With r2SCAN, we obtain for Nb2Co3Pt4 (C2/m) a states at Fermi level with spin-orbit coupling of 0.46 per eV per atom and a cohesive energy with spin-orbit coupling of 5.68 eV/atom.